DFT results

Task: estimate the optB88-vdW//rev-vdW-DF2 result for OH adsorbed on Rh(111) precovered with 3.0 PF3 per nm² (1.01 nm² cell) (remark: the same calculation in rev-vdW-DF2 missed its lab check on clean surfaces).
Answer: formation energy (against H2O(g) and H2(g)) -0.07 eV and change in adsorption energy from the clean surface (positive if weaker) -0.02 eV